baddeleyite-type HfO2, Lu substitutional on Hf complexed with a Nb substitutional on Hf, charge +1, spin 1/2, about C1 symmetry, nucleus: O with 3 Hf at 2.03 to 2.16 Å, 2.74 Å from the atom with the most spin by DD-PBE0 on HSE06 geometries -> isotropic ¹⁷O hyperfine coupling a -9.96 MHz, axial ¹⁷O hyperfine coupling b (A∥ = a + 2b) -11.4 MHz, quadrupole coupling eQVzz/h of ¹⁷O -1.38 MHz, net spin on the atom (in its Voronoi cell) 0.066 electrons
monoclinic ZrO2 (P21/c), Ir on Zr's site, charge +2, spin 3/2, about C1 symmetry, nucleus: O with 1 Ir at 1.93 Å and 2 Zr at 2.14 Å, 1.93 Å from the atom with the most spin by HSE06 -> isotropic ¹⁷O hyperfine coupling a -4.38 MHz, axial ¹⁷O hyperfine coupling b (A∥ = a + 2b) -5.49 MHz, quadrupole coupling eQVzz/h of ¹⁷O -5.42 MHz, field-gradient asymmetry η 0.19, net spin on the atom (in its Voronoi cell) 0.121 electrons, net s spin on the atom (in its PAW sphere) 0.002 electrons
α-Al2O3 (R-3c), Hf substitutional on Al complexed with a Zr substitutional on Al, charge +1, spin 1/2, about C3 symmetry, nucleus: O with 3 Al at 1.85 to 2.01 Å and 1 Hf at 2.00 Å, 4.04 Å from the atom with the most spin, mean of 3 alike by r2SCAN on HSE06 geometries (remark: in a test radical the isotropic part was over 25% off the all-electron value) -> isotropic ¹⁷O hyperfine coupling a -1.96 MHz, axial ¹⁷O hyperfine coupling b (A∥ = a + 2b) -1.62 MHz
ordered Hf0.5Zr0.5O2 (Pc), La substitutional on Hf complexed with an O vacancy defect, polar orthorhombic phase, Hf and Zr in alternate (001) planes, charge -2, spin 1/2, on the O site with 2 Hf and 1 Zr at a mean 2.11 Å, about C1 symmetry, nucleus: O with 2 Hf at 2.06 to 2.16 Å and 1 Zr at 2.12 Å, 4.78 Å from the atom with the most spin by HSE06 -> isotropic ¹⁷O hyperfine coupling a -7.93 MHz, axial ¹⁷O hyperfine coupling b (A∥ = a + 2b) -2.04 MHz, quadrupole coupling eQVzz/h of ¹⁷O 1.20 MHz, field-gradient asymmetry η 0.63, net spin on the atom (in its Voronoi cell) 0.024 electrons, net s spin on the atom (in its PAW sphere) 0.001 electrons